First-principles data

- Cd3Hg3Se2Te4 in Cm, -1.2% uniaxial strain along [010]: r²SCAN+rVV10 V/N 32.4 A^3/atom
- K2CdSnO4 in I-4: MACE-MPA-0 (machine-learned potential) (remark: doubtful: it relaxed to a cell whose proportions differ from the given one's by over 8%) elastic constant C44 22.65 GPa, isotropic Poisson ratio (VRH) 0.356, polycrystalline longitudinal elastic wave velocity vl 3.785 km s⁻¹, aggregate shear-wave velocity VS 1.789 km s⁻¹, θD^el 223.0 K
- ZrHfPb2O6 in No. 1: DFT (PBEsol) E_f -2.55 eV per atom
- Mg4SSe3 in Cm: MACE-MPA-0 (machine-learned potential) V/N 26.2 A^3/atom